Formula	Space group	System	measured	Functional	Remark	Theoretical E$_{gap}$ [eV]
monoclinic ordered Mg$_{0.5}$Zn$_{0.5}$O	Cm, No. 8	P3m1 order	Mg0.5Zn0.5O (alloy): band gap = 4.5 eV (film, metastable solid solution)	HSE06	-	3.40
cubic diamond (carbon)	-	+1.5% biaxial strain in the (111) plane	C (diamond, Fd-3m): band gap = 5.47 eV (undoped)	GW (G0W0 from PBE)	-	5.29
monoclinic AlBN$_{2}$	C2/m, No. 12	at 3 GPa	-	LDA	-	2.54
Ge (germanium)	-	-	-	r²SCAN	-	0.33
neighborite (sodium magnesium fluoride)	-	-	-	PBE	-	7.04
trigonal TaWMo$_{2}$N$_{4}$	P3m1, No. 156	+1% uniaxial strain along [0001], other dimensions held	-	vdW-DF-C09	-	0.00
tetragonal HfTa$_{3}$NbC$_{5}$	I4mm, No. 107	-0.75% biaxial strain in the (100) plane	-	PBEsol	-	0.00
monoclinic TiTaCo$_{2}$Si$_{2}$	P2$_{1}$/m, No. 11	-	-	PBE	-	0.00
monoclinic HfZr$_{2}$TiSi$_{4}$	Pm, No. 6	+3% biaxial strain in the (001) plane, other dimensions held	-	vdW-DF2	-	0.00
orthorhombic ordered W$_{0.5}$Mo$_{0.5}$O$_{3}$	Imma, No. 74	-1.5% biaxial strain in the (001) plane	-	HSE06@PBE	-	1.78
trigonal HfSiC$_{2}$	P3m1, No. 156	+2% uniaxial strain along [0001]	-	HSE06@PBE	-	1.72
tetragonal Cd$_{2}$SiGeAs$_{4}$	I$\bar{4}$, No. 82	-	-	PBEsol	doubtful: the gap is so narrow that the bands may be crossed or inverted	0.13